Computed values

[r²SCAN+rVV10] Pb1 S3 Te1 in Pnma, No. 62: ρ = 5.82 g/cc, E_coh = 3.22 eV/atom